formula & space group & theory & result \\
\hline
Se2Br2 & #41 & r2SCAN+rVV10 & electron DOS mass m_de 1.7 m_e; conduction-band effective DOS at 300 K 5.5e+19 cm^-3; ΔE to next CB 0.00 eV; effective mass (holes) 1.6 m_e; valence-band density-of-states effective mass 6.7 m_e; valence-band effective DOS at 300 K 4.3e+20 cm^-3 \\
RuSr3O6 & #14 & r2SCAN meta-GGA & enthalpy of formation -2.33 eV atom⁻¹ \\
C12H10CuN6S2 & #15 & r2SCAN+rVV10 & principal component of the electric field gradient at the copper site -7.15 ×10²¹ V/m²; copper electric field gradient (EFG) asymmetry parameter 0.13; magnitude of e²qQ/h at the Cu site 38.0 MHz; highest NQR transition frequency for Cu 19.1 MHz; principal component of the electric field gradient at the sulfur site 20.8 ×10²¹ V/m²; sulfur electric field gradient (EFG) asymmetry parameter 0.05 \\
RuNi3La2Ge4 & #115 & r2SCAN meta-GGA & σ_abs/V for a small spherical nanoparticle in water at λ = 400–700 nm 18 μm²/μm³; σ_abs/V for a small spherical nanoparticle in water at λ = 700–1350 nm 6.1 μm²/μm³ \\
TlPb2IrO8 & Cmmm & r2SCAN meta-GGA & first-neighbor distance r(Ir–O) 1.94 Å; first-neighbor distance r(Tl–O) 2.13 Å; first-neighbor distance r(Pb–O) 2.16 Å \\
Ba2CeUO6 & C2/m & r2SCAN+U & magnetic moment 0.00 μ_B/atom \\
Nb6Li3O11 & #164 & HSE06 hybrid DFT & computed smallest direct gap 0.20 eV \\
CuErP2 & #62 & r2SCAN meta-GGA & σ_abs/V for a small spherical nanoparticle in water at λ = 400–700 nm 10 μm²/μm³; σ_abs/V for a small spherical nanoparticle in water at λ = 700–1350 nm 4.4 μm²/μm³ \\